## gas-phase protolysis Ti(N(CH3)2)3Cp + N2H4 → Ti(N(CH3)2)2(NH2NH)Cp + HN(CH3)2
ωB97M-V//ωB97X-D3(BJ) results
Eckart κ(T) for the highest transition state at T = 100 °C: 2.7
Eckart κ(T) for the highest transition state at T = 200 °C: 1.8
Eckart κ(T) for the highest transition state at T = 300 °C: 1.5
Eckart κ(T) for the highest transition state at T = 400 °C: 1.3

## the gas-phase ligand exchange Ir(acac)3 + BH3 → IrH(acac)2 + BH2OC(CH3)(CHC(CH3)(O)), acac: acetylacetonate
ωB97M-V//ωB97X-D3(BJ) results
Eckart κ(T) for the highest transition state at T = 100 °C: 1.1
Eckart κ(T) for the highest transition state at T = 200 °C: 1
Eckart κ(T) for the highest transition state at T = 300 °C: 1
Eckart κ(T) for the highest transition state at T = 400 °C: 1

## V(N(CH3)2)4 + SiH4 → V(N(CH3)2)3(SiH3) + HN(CH3)2 (silylation, gas phase)
ωB97M-V//ωB97X-D3(BJ) results
Eckart κ(T) for the highest transition state at T = 100 °C: 1.2
Eckart κ(T) for the highest transition state at T = 200 °C: 1.1
Eckart κ(T) for the highest transition state at T = 300 °C: 1.1
Eckart κ(T) for the highest transition state at T = 400 °C: 1.1

## gas-phase reaction CoCl2 + HCOOH → Co(HCOO)Cl + HCl
ωB97M-V//ωB97X-D3(BJ) results
Eckart κ(T) for the highest transition state at T = 100 °C: 1
Eckart κ(T) for the highest transition state at T = 200 °C: 1
Eckart κ(T) for the highest transition state at T = 300 °C: 1
Eckart κ(T) for the highest transition state at T = 400 °C: 1

## the gas-phase ligand exchange Pt(CH2CHCH2)2 + SiCl(CH3)3 → Pt(CH2CHCH2)Cl + Si(CH2CHCH2)(CH3)3
ωB97M-V//ωB97X-D3(BJ) results
Eckart κ(T) for the highest transition state at T = 100 °C: 1
Eckart κ(T) for the highest transition state at T = 200 °C: 1
Eckart κ(T) for the highest transition state at T = 300 °C: 1
Eckart κ(T) for the highest transition state at T = 400 °C: 1

## the gas-phase protolysis Ta(CH3)3Cl2 + HBr → Ta(CH3)2BrCl2 + CH4
ωB97M-V//ωB97X-D3(BJ) results
Eckart κ(T) for the highest transition state at T = 100 °C: 1.1
Eckart κ(T) for the highest transition state at T = 200 °C: 1
Eckart κ(T) for the highest transition state at T = 300 °C: 1
Eckart κ(T) for the highest transition state at T = 400 °C: 1

## vapor-phase oxidative addition (OA) step PtCl2(CO) + HF → PtHCl2F(CO)
ωB97M-V//ωB97X-D3(BJ) results
Eckart κ(T) for the highest transition state at T = 100 °C: 2.3
Eckart κ(T) for the highest transition state at T = 200 °C: 1.6
Eckart κ(T) for the highest transition state at T = 300 °C: 1.4
Eckart κ(T) for the highest transition state at T = 400 °C: 1.3

## gas-phase reaction SiH2Cl2 + CH3SH → SiHCl2SCH3 + H2
ωB97M-V//ωB97X-D3(BJ) results
Eckart κ(T) for the highest transition state at T = 100 °C: 4.2
Eckart κ(T) for the highest transition state at T = 200 °C: 2.2
Eckart κ(T) for the highest transition state at T = 300 °C: 1.7
Eckart κ(T) for the highest transition state at T = 400 °C: 1.4

## gas-phase ligand exchange MoHCp(CO)3 + AlCl3 → MoHCl(CO)3 + AlCpCl2
ωB97M-V//ωB97X-D3(BJ) results
Eckart κ(T) for the highest transition state at T = 100 °C: 1
Eckart κ(T) for the highest transition state at T = 200 °C: 1
Eckart κ(T) for the highest transition state at T = 300 °C: 1
Eckart κ(T) for the highest transition state at T = 400 °C: 1

## gas-phase ligand exchange Mo((CH3)3CN)2(N(CH3)2)2 + SiH(CH3)3 → MoH((CH3)3CN)2(N(CH3)2) + Si(CH3)3(N(CH3)2)
ωB97M-V//ωB97X-D3(BJ) results
Eckart κ(T) for the highest transition state at T = 100 °C: 1
Eckart κ(T) for the highest transition state at T = 200 °C: 1
Eckart κ(T) for the highest transition state at T = 300 °C: 1
Eckart κ(T) for the highest transition state at T = 400 °C: 1

## the gas-phase addition MoO2(acac)2 + SiH2Cl2 → MoO(SiH2ClO)(acac)2Cl, acac: acetylacetonate
ωB97M-V//ωB97X-D3(BJ) results
Eckart κ(T) for the highest transition state at T = 100 °C: 1
Eckart κ(T) for the highest transition state at T = 200 °C: 1
Eckart κ(T) for the highest transition state at T = 300 °C: 1
Eckart κ(T) for the highest transition state at T = 400 °C: 1

## gas-phase insertion MoCp2Cl2 + SiF2 → Mo(SiClF2)Cp2Cl
ωB97M-V//ωB97X-D3(BJ) results
remark: spin-contaminated
Eckart κ(T) for the highest transition state at T = 100 °C: 1.2
Eckart κ(T) for the highest transition state at T = 200 °C: 1.1
Eckart κ(T) for the highest transition state at T = 300 °C: 1.1
Eckart κ(T) for the highest transition state at T = 400 °C: 1

## vapor-phase oxidative addition (OA) step Pt(CH3)2(CO)2 + SiH2Cl2 → Pt(SiH2Cl)(CH3)2Cl(CO)2
ωB97M-V//ωB97X-D3(BJ) results
Eckart κ(T) for the highest transition state at T = 100 °C: 1
Eckart κ(T) for the highest transition state at T = 200 °C: 1
Eckart κ(T) for the highest transition state at T = 300 °C: 1
Eckart κ(T) for the highest transition state at T = 400 °C: 1

## the gas-phase ligand exchange GaHF2 + SiH4 → GaH2F + SiH3F
ωB97M-V//ωB97X-D3(BJ) results
Eckart κ(T) for the highest transition state at T = 100 °C: 1.1
Eckart κ(T) for the highest transition state at T = 200 °C: 1
Eckart κ(T) for the highest transition state at T = 300 °C: 1
Eckart κ(T) for the highest transition state at T = 400 °C: 1

## gas-phase abstraction Co(EtCp)2 + H → Co(cyclo[C(CHCH3)CHCHCHCH])(EtCp) + H2
ωB97M-V//ωB97X-D3(BJ) results
Eckart κ(T) for the highest transition state at T = 100 °C: 3
Eckart κ(T) for the highest transition state at T = 200 °C: 2
Eckart κ(T) for the highest transition state at T = 300 °C: 1.6
Eckart κ(T) for the highest transition state at T = 400 °C: 1.4

## gas-phase reaction Hf(CH3)2Cp2 + SiCl(OSiH3)3 → Hf(CH3)2CpCl + Si(OSiH3)3(cyclo[CHCHCHCHCH]), second reactant: a molecular model of a chloride; surface modeled: silica
ωB97M-V//ωB97X-D3(BJ) results
Eckart κ(T) for the highest transition state at T = 100 °C: 1
Eckart κ(T) for the highest transition state at T = 200 °C: 1
Eckart κ(T) for the highest transition state at T = 300 °C: 1
Eckart κ(T) for the highest transition state at T = 400 °C: 1

## gas-phase reaction SiBr2(OH)2 + H2O → SiBr(OH)3 + HBr
ωB97M-V//ωB97X-D3(BJ) results
Eckart κ(T) for the highest transition state at T = 100 °C: 1
Eckart κ(T) for the highest transition state at T = 200 °C: 1
Eckart κ(T) for the highest transition state at T = 300 °C: 1
Eckart κ(T) for the highest transition state at T = 400 °C: 1

## vapor-phase oxidative addition (OA) step RhCl(CO)2 + H2S → RhH(SH)Cl(CO)2
ωB97M-V//ωB97X-D3(BJ) results
Eckart κ(T) for the highest transition state at T = 100 °C: 1
Eckart κ(T) for the highest transition state at T = 200 °C: 1
Eckart κ(T) for the highest transition state at T = 300 °C: 1
Eckart κ(T) for the highest transition state at T = 400 °C: 1

## gas-phase reaction Al(C2H5)2F + HF → Al(C2H5)F2 + C2H6
ωB97M-V//ωB97X-D3(BJ) results
Eckart κ(T) for the highest transition state at T = 100 °C: 1
Eckart κ(T) for the highest transition state at T = 200 °C: 1
Eckart κ(T) for the highest transition state at T = 300 °C: 1
Eckart κ(T) for the highest transition state at T = 400 °C: 1